Computed values

crystal & case & theory & remark & result \\
\hline
silicon-I & Cd$_\text{i}$ defect, net spin 1 μB at charge +1 and 0 μB at charge 0, in a metastable form at charge +1 & DFT (r2SCAN) & one charge is never the lowest (negative U); one vibration describes it poorly; one charge would lose its carrier to a band; such barriers missed their lab check, and real ones can be far lower & classical hole capture barrier at charge 0 from the configuration coordinate diagram 0.34 eV \\
gaseous AgCl(PH3) & name: chloro(phosphine)silver & PBE0-D3(BJ)//ωB97X-D3(BJ) & not checked against measurements & vertical IP 9.34 eV; first adiabatic ionization energy 9.28 eV; vertical EA 0.27 eV; adiabatic electron affinity 0.46 eV; E(neutral) − E(anion) at the anion's equilibrium geometry 1.10 eV \\
MoCl$_{5}$(ads) → MoCl$_{4}$(ads) + Cl(ads) on Mo$_{3}$Si(110) (Si termination, I precoverage 5.2 nm⁻²) & 1.35 nm² cell & harmonic transition-state theory on r2SCAN+rVV10//rev-vdW-DF2 & the same calculation in rev-vdW-DF2 missed its lab check on clean surfaces' barriers; an adsorbed state may be short-lived; may be too fast, as any rise to the separated fragments isn't counted & log10 of the forward rate constant in s⁻¹ at 200 °C 8.1; log10 of the forward rate constant in s⁻¹ at 300 °C 8.9; log10 of the forward rate constant in s⁻¹ at 400 °C 9.5 \\
Ge substituting for Ga at the 180° domain wall on (10$\bar{1}$0) in wurtzite GaN & the zigzag inversion boundary IDB*, charge +1, one defect per 99 Å² of wall & r2SCAN+rVV10 & not checked against measurements; uncorrected for its images' field, which can attract the wall & trapping energy of the defect at the domain wall, positive if attractive 0.106 eV; absolute value of the defect energy difference between the two domains 0.000 eV \\
BPSG (Si$_{28}$B$_{6}$P$_{4}$O$_{75}$ model, Si:B:P = 14:3:2) & reaction Si-O + H2 → Si-H + H-O of one molecule with one Si-O bond, at one 1.62 Å bond picked as typical, with the attacked Si bonded to 4 O, and the leaving O to 2 Si at an angle of 136° to the bond & PBE0-D3(BJ) on r2SCAN+rVV10 geometries & not checked against measurements; the glass is a bond-switching model & pre-reaction complex (PRC) formation energy from the free gas molecule and the empty glass host 0.18 eV \\
SiH$_{3}$⁻ formation from Rh(SiH$_{3}$)(CO)$_{4}$ by gas-phase DEA with loss of neutral Rh(CO)$_{4}$ & - & PBE0-D3(BJ)//ωB97X-D3(BJ) & not checked against measurements & thermodynamic threshold (T = 0 K) 1.27 eV \\
the gas-phase ion-pair formation e⁻ + MoOClI → MoClI⁺ + O⁻ + e⁻ & - & r2SCAN-D4//ωB97X-D3(BJ) & not checked against measurements & thermodynamic threshold (T = 0 K) 13.48 eV \\
gaseous Si(O)H⁻ & singlet, anion of: hydridooxosilicon & ωB97X-D3(BJ) & - & Si–O distance 1.563 Å; Si–H distance 1.616 Å; H–Si–O angle 106 ° \\
clean (0001) facet of Ru & tetrakis(dimethylamido)titanium adsorbed on a full inhibitor layer of aniline (bound by aniline → C6H6N* + ½ H2; 1.9 per nm²), less one molecule per cell,, 1.57 nm² cell & transition-state theory on rev-vdW-DF2//r2SCAN+rVV10 & not checked against measurements; with estimated vibrations & Arrhenius activation energy for molecular desorption (250 °C) 2.18 eV; decadic logarithm of the molecular desorption rate constant in s⁻¹ at 150 °C -2.2; decadic logarithm of the molecular desorption rate constant in s⁻¹ at 250 °C 2.8; decadic logarithm of the molecular desorption rate constant in s⁻¹ at 350 °C 6.2 \\
an extra In atom in amorphous SiO2 with one OH group to six Si & charge +1, Fermi level at mid-gap, mean over cells' lowest sites & DFT (r2SCAN) & not checked against measurements; the glass is a bond-switching model & solution energy relative to bulk In 0.09 eV; formation energy with μ_In set to the energy of an isolated In atom -2.31 eV \\
ring opening of adsorbed cyclo[CCCHCHCH] to adsorbed CHCHCHCC on Si-terminated NbSi$_{2}$(10$\bar{1}$2) & - & harmonic transition-state theory on rev-vdW-DF2 & this method missed its lab check on barriers; the surface itself rearranges & log10 of the forward rate constant in s⁻¹ at 200 °C -4.8; log10 of the forward rate constant in s⁻¹ at 300 °C -1.5; log10 of the forward rate constant in s⁻¹ at 400 °C 0.8 \\
pseudomorphic Os film on Nb(100) & 1 monolayer & r2SCAN+rVV10 & - & electron work function 4.28 eV; shortest distance between the first layer and substrate Nb atoms 2.62 Å; mean Bader charge per first-layer atom -1.05 e; top-layer spin magnetic moment per atom (Hirshfeld, absolute value) 0.00 μ_B; top-layer ε$_{d}$ relative to E$_{F}$ -1.13 eV \\